Computed values

Q: What does MS-B86bl give for SnCdPb2Te4 (space group P4/mmm) (ordered P4mm structure with 57% unlike-atom pairs) (remark: doubtful: it includes the strain energy of another functional's geometry)?
A: The energy difference ΔE with respect to the P4mm arrangement having 29% dissimilar-atom pairs is 6.155 meV atom⁻¹.